Simulation summary

Calculations on tetragonal Ti-In-Al compound Ti5In4Al in P4/mmm with PBEsol+DMFT at 600 K with a fixed double counting, paramagnetic yield an E_g (DMFT, paramagnetic) of 0.0 eV, a DMFT quasiparticle mass enhancement m*/m_b of 1.48, a γ per formula unit (DMFT) of 35.4 mJ/(mol K²), a max. local √⟨m_z²⟩ (DMFT) of 1.71 μ_B and a largest screened local moment along one axis from paramagnetic DMFT of 0.50 μ_B.
With DFT (PBEsol), we obtain for Nb3AlC2 in P63/mmc a density ρ of 6.91 g/cm³, an energy relative to the most stable decomposition products of -11 meV/atom and an electronic density of states at the Fermi level N(E_F) of 0.28 per eV per atom.
With r2SCAN+U, we obtain for rhombohedral calcium molybdenum fluoride CaMoF6 in R-3 a ΔE_f of -3.31 eV atom⁻¹.
Calculations on triclinic HAsO3(001) surface in P-1 with r2SCAN+rVV10 yield a γ_surf of 0.27 J/m².